First-principles data

Within rev-vdW-DF2, HCl adsorbed on the Ir(111) surface precovered with 7.8 × 10^14 Cl atoms/cm² (periodic surface cell of 1.03 square nanometres) (remark: the search may have missed a lower arrangement of the layer) is found to have an adsorbate Cl–H bond length of 1.31 angstrom.
HCl adsorbed on the Mo(110) surface precovered with 8.0 × 10^14 N atoms/cm² (periodic surface cell of 1.12 square nanometres) was studied in rev-vdW-DF2 (remark: an adsorbed state may be short-lived), where its adsorbate Cl–H bond length equals 1.32 angstrom.